Computed values

HSE06 predicts that ordered Ga$_{0.4}$Al$_{0.6}$P [Cm] has a calculated E$_g$ of 2.28 eV.

optB88-vdW gives a (100)-oriented surface of CdHg$_2$S$_3$ (cadmium mercury sulfide) [I-4m2] (d$_{slab}$ = 4.1 Å) a valence band maximum below the vacuum level of 5.74 eV.